formula; symmetry; case; method; result
cubic ordered Hf0.5Ti0.5Ru; Fm-3m; +1.2% isotropic strain within the (001) plane; DFT-r2SCAN; lowest q = 0 optical phonon frequency ν_opt (minus sign if imaginary) 171.9 1/cm
Ag4Si; I-42m; -; DFT-PBEsol; volume 17.4 Å^3/atom